Calculated properties

Crystal, Space group, System, Theory, Remark, Energy of formation [eV/atom]
Ag4Pd4Mg, "I4/mmm, no. 139", -, PBEsol, -, -0.19
SnGa2Mn5, "I-4m2, no. 119", -, PBEsol, not the ground state, 0.07
Sn4Zn4Ca2SrBa, "C2/m, no. 12", -, PBEsol, -, -0.54
Fe2CoPt, I4/mmm, -, WC, doubtful: it includes the strain energy of another functional's geometry, -0.06
Ru3MnNb2, "P4/mmm, no. 123", -, WC, not the ground state, -0.14
Ir3Ca2Si, "R-3m, no. 166", -, RPA@r2SCAN, -, -0.57
PdAuSb4, P4/mmm, -, r²SCAN, -, -0.05
Li2SnBr6, P-31m, -, rev-vdW-DF2, -, -1.31
In2PbO4, "Fd-3m, no. 227", -, HSE06, -, -1.46
AlGa3BP5, "R3m, no. 160", -, BLYP, doubtful: it includes the strain energy of another functional's geometry, -0.34
PbHgCu2S3Se, "P1, no. 1", "P1 ordered phase, 50% dissimilar pairs", PBEsol, -, -0.22
CuSi2, "Fm-3m, no. 225", -, PET-OMat-S (machine-learned potential), -, 0.20
PbSn3O, "Cmcm, no. 63", -, PBEsol, -, -0.30
Ni2Au2In5Bi, P3m1, -, SevenNet-l3i5 (machine-learned potential), doubtful: it relaxed to a cell whose proportions differ from the given one's by over 8%, -0.09
Cd3BN3, P4/mmm, -, WC, -, 0.01
MoCo7, P-6m2, -, TM, doubtful: it includes the strain energy of another functional's geometry, 0.06